* ZrSn₃S₅Te₃ (#156), As substitutional on S (site 1 of 5), on 1 of 15 sublattice sites: HSE06+D3(BJ) DOS within ~0.4 eV of E_F 0.164 states/eV per atom
* Ti₄N (#221), F substitutional on N, 25% F substitution: optB88-vdW DOS within ~0.4 eV of E_F 0.962 states/eV per atom
* Mg₆InSn (#123), Pb substitutional on In, on 1 of 8 sublattice sites: r2SCAN meta-GGA (remark: doubtful) DOS within ~0.4 eV of E_F 0.424 states/eV per atom
* Sc₄SbTe₄ (#12), neutral Te vacancy (5-fold site), calculated in a cell of 27 atoms: HSE06 hybrid DFT DOS within ~0.4 eV of E_F 0.328 states/eV per atom
* La8As3Se5 (R-3m), Te substituting for Se (site 1 of 3), 1 in 10: vdW-DF3-opt1 DOS within ~0.4 eV of E_F 0.476 states/eV per atom
* HfTi₇C₄N₄ (#160): optB88-vdW DOS within ~0.4 eV of E_F 0.306 states/eV per atom
* SrMg₂Ag₂Sn₂ (#166), neutral Sr-on-Mg antisite defect, calculated in a cell of 28 atoms: r2SCAN meta-GGA (remark: doubtful: this method may have relaxed the cell to another structure than the given one) DOS within ~0.4 eV of E_F 0.205 states/eV per atom
* A15 Mo3Al (Pm-3n), Sn substituting for Mo, 1 in 24: r2SCAN+SOC DOS within ~0.4 eV of E_F 0.488 states/eV per atom
* Ta₂NbSb (#131), neutral Ta-on-Sb antisite defect, calculated in a cell of 32 atoms: HSE06 hybrid DFT DOS within ~0.4 eV of E_F 0.505 states/eV per atom
* V₂MoRu (#123): vdW-DF2 DOS within ~0.4 eV of E_F 0.749 states/eV per atom
* YbCuSb (#194): DFT (PBEsol) (remark: doubtful) DOS within ~0.4 eV of E_F 3.941 states/eV per atom
* Nb₅Si₃ (#69), Bi substitutional on Nb (4-fold site), on 1 of 20 sublattice sites: rVV10 DOS within ~0.4 eV of E_F 0.507 states/eV per atom
* InFeF3 (Pm-3m): r2SCAN meta-GGA (remark: doubtful: this method may have relaxed the cell to another structure than the given one) DOS within ~0.4 eV of E_F 0.171 states/eV per atom
* RuCoPbO₆ (#149), neutral He at an interstitial site, calculated in a cell of 27 atoms: r2SCAN meta-GGA DOS within ~0.4 eV of E_F 0.350 states/eV per atom, spin polarization near E_F 60.38 %, total spin moment m_s of the cell 3.436 μ_B, max. atomic spin moment m_s 0.948 μ_B
* Hf2ZrSeTe5 (P3m1), Y substituting for Hf (next to 3 Se and 3 Te), 25% Y: r2SCAN+D3(BJ)-ATM DOS within ~0.4 eV of E_F 0.252 states/eV per atom
* BaNiPdP4 (I-4m2): OFR2 (remark: doubtful) DOS within ~0.4 eV of E_F 0.358 states/eV per atom
* La₄NiGa₃ (#25), Y substitutional on La (9-fold site), on 1 of 16 sublattice sites: DFT (PBEsol) DOS within ~0.4 eV of E_F 0.996 states/eV per atom
* V₅Cu (#12), Ag substitutional on Cu, on 1 of 4 sublattice sites: r2SCAN meta-GGA DOS within ~0.4 eV of E_F 1.089 states/eV per atom
* Ir₂Rh₃Co₅ (#156): AM05 DOS within ~0.4 eV of E_F 1.214 states/eV per atom, spin polarization near E_F -9.41 %, max. atomic spin moment m_s 1.775 μ_B
* epsilon-TiO, Zn substitutional on Ti (6-fold site), on 1 of 18 sublattice sites: HSE06 hybrid DFT DOS within ~0.4 eV of E_F 0.137 states/eV per atom
* CrPd3Au2 (P2/m), Pt substituting for Pd (next to 6 Au, 2 Cr and 4 Pd), 1 in 12: DFT-LDA DOS within ~0.4 eV of E_F 0.886 states/eV per atom, total spin moment m_s of the cell 0.000 μ_B, max. atomic spin moment m_s 3.061 μ_B
* La₆GeTe₅ (#12): vdW-DF DOS within ~0.4 eV of E_F 0.613 states/eV per atom
* Sr₂ZnGa₂ (#12): DFT (PBEsol) DOS within ~0.4 eV of E_F 0.618 states/eV per atom
* TaNb2Si4Ge2 (P1): OFR2 DOS within ~0.4 eV of E_F 0.310 states/eV per atom, alloy formation enthalpy from the C222 parent compounds TaNb₂Ge₆ and TaNb₂Si₆ 18.22 meV per atom